First-principles data

Ta₂Nb₇ (C2/m), (010) slab, 4.6 Å thick film | PET-OMAD-S (machine-learned potential) | E_surf 2.2 J m⁻²
Sc₆Ir₅Pt (Cmmm), (010) slab, 19.9 Å thick film | LDA (remark: doubtful: it includes the strain energy of another functional's geometry) | E_surf 2.4 J m⁻²